According to HSE, Cu₃Cd in Pm-3m (cell parameters taken from Au₃Cd) (remark: doubtful) has an avg. Fermi velocity vF of 11.65 10⁵ m/s.